Computed values

ωB97M-V//ωB97X-D3(BJ) gives gaseous AlH2(OSiH3) (name: dihydrido(siloxo)aluminium) a H(1s) character of the hole left by vertical ionisation of 55 %, an O(2p) character of the hole left by vertical ionisation of 34 %, an Al(3p) character of the hole left by vertical ionisation of 6 % and an RMS radius of the vertically ionized orbital of 2.3 Å.
ωB97M-V//ωB97X-D3(BJ) gives gaseous GaH3(PH3) (name: trihydrido(phosphine)gallium) a H(1s) character of the hole left by vertical ionisation of 67 %, a Ga(4p) character of the hole left by vertical ionisation of 28 %, a vacated-MO fraction outside the free atoms' occupied AO shells (vertical ionization) of 5 % and an RMS radius of the vertically ionized orbital of 1.7 Å.
ωB97M-V//ωB97X-D3(BJ) predicts that gaseous ZrHF3 (name: trifluorohydridozirconium) has a H(1s) character of the hole left by vertical ionisation of 63 %, a Zr(4d) character of the hole left by vertical ionisation of 20 %, a Zr(5s) character of the hole left by vertical ionisation of 11 % and an RMS radius of the vertically ionized orbital of 1.2 Å.
ωB97M-V//ωB97X-D3(BJ) gives gaseous AlH3(C2H4) (name: (ethylene)trihydridoaluminium) a H(1s) character of the hole left by vertical ionisation of 68 %, an Al(3p) character of the hole left by vertical ionisation of 25 % and an RMS radius of the vertically ionized orbital of 1.8 Å.
ωB97M-V//ωB97X-D3(BJ) predicts that gaseous Nb(O)H3 (name: trihydridooxoniobium) has a H(1s) character of the hole left by vertical ionisation of 59 %, a Nb(4d) character of the hole left by vertical ionisation of 31 %, an O(2p) character of the hole left by vertical ionisation of 6 % and an RMS radius of the vertically ionized orbital of 1.6 Å.
ωB97M-V//ωB97X-D3(BJ) predicts that gaseous GaH2(OH) (name: dihydrido(hydroxo)gallium) has a H(1s) character of the hole left by vertical ionisation of 48 %, an O(2p) character of the hole left by vertical ionisation of 35 %, a Ga(4p) character of the hole left by vertical ionisation of 12 % and an RMS radius of the vertically ionized orbital of 1.8 Å.
ωB97M-V//ωB97X-D3(BJ) predicts that gaseous GaH2F (name: fluorodihydridogallium) has a H(1s) character of the hole left by vertical ionisation of 60 %, a F(2p) character of the hole left by vertical ionisation of 21 %, a Ga(4p) character of the hole left by vertical ionisation of 16 % and an RMS radius of the vertically ionized orbital of 1.7 Å.
ωB97M-V//ωB97X-D3(BJ) predicts that gaseous C2H5F (name: fluoroethane) has a H(1s) character of the hole left by vertical ionisation of 36 %, a F(2p) character of the hole left by vertical ionisation of 33 %, a C(2p) character of the hole left by vertical ionisation of 29 % and an RMS radius of the vertically ionized orbital of 1.5 Å.
ωB97M-V//ωB97X-D3(BJ) gives gaseous MnH2 (name: manganese dihydride) a H(1s) character of the hole left by vertical ionisation of 96 % and an RMS radius of the vertically ionized orbital of 1.9 Å.
ωB97M-V//ωB97X-D3(BJ) predicts that gaseous GaH3(AsH3) (name: (arsine)trihydridogallium) has a H(1s) character of the hole left by vertical ionisation of 66 %, a Ga(4p) character of the hole left by vertical ionisation of 27 %, a vacated-MO fraction outside the free atoms' occupied AO shells (vertical ionization) of 4 % and an RMS radius of the vertically ionized orbital of 1.7 Å.
ωB97M-V//ωB97X-D3(BJ) predicts that gaseous BH2Me (name: methylborane) has a H(1s) character of the hole left by vertical ionisation of 57 %, a B(2p) character of the hole left by vertical ionisation of 26 %, a C(2p) character of the hole left by vertical ionisation of 12 %, a vacated-MO fraction outside the free atoms' occupied AO shells (vertical ionization) of 4 % and an RMS radius of the vertically ionized orbital of 1.6 Å.